Calculated properties

compound & symmetry & functional & result \\
\hline
Ni2GeP & Pnma & r²SCAN & per-atom electron population of the occupied P(3p) states 3.7; normalized first moment of the occupied P 3p projected density of states about E$_F$ -5.00 eV \\
GdCrRuO6 & Cc & r2SCAN+U & m$_e$* (DOS) 15 m_0; effective density of states in the conduction band at room temperature 1.5e+21 cm^-3; spacing of the two lowest conduction bands in the spin channel of the CBM 0.00 eV; hole mass 5.0 m_0; DOS effective mass m*$_{DOS}$ (holes) 4.4 m_0; N$_V$ (300 K) 2.3e+20 cm^-3 \\
LaNiIn & Pnma & r²SCAN & plasma frequency ω$_p$ 2.44 eV; Fermi-surface rms average of v$_F$ 3.67 ×10⁵ m/s; ρ·λ 33.3 ×10⁻¹⁶ Ω m²; smallest principal plasma frequency 2.00 eV; maximum plasma frequency 2.77 eV; resistivity–mean free path product along the best axis 28.4 ×10⁻¹⁶ Ω m² \\
LaPd$_2$Si$_3$ & I4/mmm, No. 139 & r²SCAN & formation energy from the elements -0.7 eV atom⁻¹ \\
RaMoN3 & C2/m & r2SCAN shifted to the HSE06 gap & refractive index n$_b$ at 589 nm 2.51; n at 589 nm along the indicatrix axis 50° from the crystallographic c axis 3.05; index of refraction at 35° to the a-axis for a wavelength of 589 nm 3.99 \\
Ni$_2$Cu & P$\bar{3}$m1, No. 164 & r²SCAN & formation energy from the elements 0.0 eV atom⁻¹ \\
C$_5$H$_4$Cl$_2$N$_2$O & Pna2$_1$, No. 33 & r2SCAN+rVV10 & average Bader charge of C 0.75 e; average Bader charge of H 0.08 e; average Bader charge of O -1.17 e; average Bader charge of N -1.28 e; average Bader charge of Cl -0.17 e \\
Ba$_2$Au$_6$Ga & P$\bar{3}$m1, No. 164 & r²SCAN & mean Bader basin volume V$_{Bader}$ of Ba 23.8 Å^3; mean Bader basin volume V$_{Bader}$ of Au 24.7 Å^3; mean Bader basin volume V$_{Bader}$ of Ga 15.6 Å^3 \\
HfP & R3m & r²SCAN & mean Bader basin volume V$_{Bader}$ of Hf 13.6 Å^3; mean Bader basin volume V$_{Bader}$ of P 22.4 Å^3 \\
defect chalcopyrite MnGa$_2$Se$_4$ & - & r²SCAN & energy above the ground-state hull 0.0 meV/atom; cohesive energy (E$_{coh}$) 3.51 eV atom⁻¹; crystallographic density D$_x$ 4.81 g/cm3 \\
HfZrRh & Cmcm, No. 63 & r²SCAN & Zr quadrupolar coupling magnitude 15.0 MHz; max. NQR freq. (Zr) 4.48 MHz; electric field gradient V$_{zz}$ at Rh -2.18 ×10²¹ V/m²; Rh-site field-gradient asymmetry parameter 0.03 \\
AcRuO$_4$Br & C2/m, No. 12 & r²SCAN & VB1–VB2 splitting in the spin channel of the VBM 0.07 eV \\
C$_{12}$H$_{18}$Fe$_3$N$_4$O$_{18}$ & P$\bar{1}$, No. 2 & r2SCAN+U+rVV10 & m$_e$* (15° from [10$\bar{1}$]) 2.8 m_0; m$_e$* (14° from [101]) 5.6 m_0; electron effective mass at 12° from the b axis 20 m_0 \\
C$_7$H$_5$ClN$_4$O & P2$_1$/c, No. 14 & r2SCAN+rVV10 & per-atom electron population of the occupied N(2p) states 3.0; occupied N 2p band center relative to the valence band maximum -5.77 eV; per-atom electron population of the occupied Cl(3p) states 4.9; occupied Cl 3p band center relative to the valence band maximum -3.74 eV \\
VMoNi$_4$ & C2/m, No. 12 & r²SCAN & 44 component of the elastic stiffness tensor in Voigt notation 146 GPa; 55 component of the elastic stiffness tensor in Voigt notation 88.1 GPa; 66 component of the elastic stiffness tensor in Voigt notation 157 GPa; 15 component of the elastic stiffness tensor in Voigt notation 56.1 GPa; 25 component of the elastic stiffness tensor in Voigt notation -4.6 GPa; 35 component of the elastic stiffness tensor in Voigt notation -46.0 GPa \\
BaGeF$_6$ & R$\bar{3}$m, No. 166 & GW (G0W0 from r2SCAN) & calculated E$_g$ 11.1 eV \\
CsPu$_2$Cl$_{11}$ & Ibam, No. 72 & r2SCAN+U & formation energy from the elements -1.7 eV atom⁻¹ \\
FeCr2Te4 & C2/m & r²SCAN & Fermi-level DOS projected onto Fe 3d orbitals (per eV per Fe atom) 1.13; Fermi-level DOS projected onto Cr 3d orbitals (per eV per Cr atom) 0.16; Fermi-level DOS projected onto Te 5s orbitals (per eV per Te atom) 0.008; Fermi-level DOS projected onto Te 5p orbitals (per eV per Te atom) 0.13 \\
C12H20MnN6O8S2 & C2/m & r2SCAN+rVV10 & calculated E$_g$ 1.1 eV \\
Ba$_3$InGa$_4$ & C2/m, No. 12 & r²SCAN & 400–700 nm absorption cross section per volume of a sphere in water in the small-particle limit 23 μm²/μm³; 700–1350 nm absorption cross section per volume of a sphere in water in the small-particle limit 7.7 μm²/μm³ \\
Ag2SiO3 & P212121 & r²SCAN & m$_h$* along a 1.6 m_0; hole mass parallel to the c-axis 3.6 m_0; b-axis hole effective mass 4.1 m_0 \\
Ni$_5$CuZn$_4$ & P4/mmm, No. 123 & r²SCAN & average Bader charge of Ni -0.19 e; average Bader charge of Cu 0.00 e; average Bader charge of Zn 0.24 e \\
Nb2Ru5CuB2 & P4/mbm & r²SCAN & reflectivity at 450 nm 57 %; reflectivity at 550 nm 58 %; reflectivity at 633 nm 58 %; reflectivity at 650 nm 58 % \\
CrPt5 & Cmmm & r²SCAN & d(log moment)/d(log volume) 0.85; bulk modulus 245 GPa \\